First-principles data

compound & symmetry & method & average volume per atom [A^3/atom] \\
\hline
BiHgS2Cl & Pnma & r2SCAN+rVV10 & 23.9 \\